## O6Sr3W in Fm-3m, no. 225
DFT-r2SCAN results
net magnetic moment: 0.00 μB per atom

## Sc4Se3S in Cmmm
r2SCAN+rVV10 results
net magnetic moment: 0.00 μB per atom

## CsCu3O2 in P-3m1
r2SCAN+U results
net magnetic moment: 0.00 μB per atom

## La5SSb4 in I4/m, no. 87
r2SCAN+rVV10 results
net magnetic moment: 0.00 μB per atom

## Pb2Se3Tl in Immm, no. 71
r2SCAN+rVV10 results
net magnetic moment: 0.00 μB per atom

## CaH6Mg2 in P4/mmm, no. 123
r2SCAN+rVV10 results
net magnetic moment: 0.00 μB per atom

## OTeTh in P4/nmm, no. 129
DFT-r2SCAN results
net magnetic moment: 0.00 μB per atom

## Ti6CSe2 in C2/m
DFT-r2SCAN results
net magnetic moment: 0.00 μB per atom

## GeTe5Y5 in C2/m, no. 12
r2SCAN+rVV10 results
net magnetic moment: 0.00 μB per atom

## AlSi3W2 in C2, no. 5
DFT-r2SCAN results
net magnetic moment: 0.00 μB per atom

## O6Sc2U in P42/mnm, no. 136
DFT-HSE06 results
net magnetic moment: 0.00 μB per atom

## CoNi2Ti in Amm2, no. 38
DFT-r2SCAN results
net magnetic moment: 0.23 μB per atom